r²SCAN gives HfO2: polar orthorhombic HfO2 with 2 H added, in charge state +2, structure 54b5c4 a total energy change from the initial state of -0.43 eV.
PBEsol gives SiO2: α-quartz with 1 Al and 1 H added, and 2 O and 1 Si removed, in charge state +2, structure 9ba693 a total energy change from the initial state of -2.12 eV.
PBEsol gives Si: silicon with 1 As added and 3 Si removed, in charge state −2, structure 599a70 a total energy change from the initial state of -0.28 eV.
PBEsol gives GaN: GaN with 1 C, 1 Mg and 1 H added, and 2 Ga removed, in charge state +1, structure 0a5aba a total energy change from the initial state of -1.78 eV.
r²SCAN gives SiC: 4H-SiC with 2 O and 1 H added, structure 263493 a total energy change from the initial state of -1.80 eV.
PBEsol gives BN: monolayer hexagonal BN with 1 C and 1 O added, and 3 B removed, structure 621415 a total energy change from the initial state of 0.30 eV.
PBEsol gives TiN: the TiN(001) surface with 1 N, 1 Si and 1 Ti added, structure aa2dc4 a total energy change from the initial state of -4.15 eV.
PBEsol predicts that AlN: AlN with 1 Ge, 1 O and 1 H added, and 1 Al and 2 N removed, structure 708ad9 has a total energy change from the initial state of -1.14 eV.
PBEsol gives In2O3: In2O3 with 3 O and 1 H added, in charge state −1, structure b9f852 a total energy change from the initial state of -0.46 eV.